Calculated properties

[HSE06-D3(BJ)//r2SCAN+rVV10] Si(100) 2×1 with both atoms of every dimer bearing one H, etch step (*Si)2(*SiH)SiH + Br2(g) → (*Si)(*SiH)SiHBr + *SiBr (Br2 breaking the Si-Si back bond), surface unit cell of 1.18 nm² (remark: not checked against measurements): adsorption energy before reaction (negative if bound) = -0.43 eV, product energy with respect to the separated reactants = -1.27 eV, lowest reaction energy found among the sites, separated reactants to product = -1.42 eV